Within HSE06 hybrid DFT, a technetium atom occupying an aluminum lattice site (TcAl) in AlN (charge +1, spin 1/2, about Cs symmetry, nucleus: Al with 4 N at 1.87 to 1.91 Å, 3.16 Å from the atom with the most spin, mean of 2 alike) is found to have a ²⁷Al quadrupolar coupling constant of 3.91 MHz, a η of 0.64, a net spin within the atom's Voronoi cell of 0.006 electrons, a s-projected spin magnetization within the atom's PAW sphere of 0.002 electrons, an integrated p spin density inside the atomic PAW sphere of 0.003 electrons and an integrated d spin density inside the atomic PAW sphere of 0.001 electrons.

Within r2SCAN on HSE06 geometries, Ca on Al's site next to Cl on O's site in α-Al2O3 (R-3c) (charge +1, spin 1/2, about C1 symmetry, nucleus: Al with 6 O at 1.85 to 1.97 Å, 1.87 Å from the atom with the most spin) (remark: the sign means little, as η is near 1) is found to have a ²⁷Al quadrupolar coupling constant of -1.28 MHz.